formula	theory	remark	shortest Ta–Ta interatomic distance [Å]
the Σ55 (9-52)[11-2] symmetric tilt grain boundary in bcc Ta	r²SCAN	may depend on the cell's size	2.66